Calculated properties

We ran PET-OMat-S (machine-learned potential) on hexagonal Co12Mo2NbTa (space group #187) (ε_biax = +1% in the (0001) plane) and found that its volume is 11.9 A^3/atom.
When monoclinic In2SeS (space group #12) is calculated with r2SCAN+D3(BJ), the density ρ is 5.048 g/cm^3 and the average nearest-neighbor distance is 2.583 Å.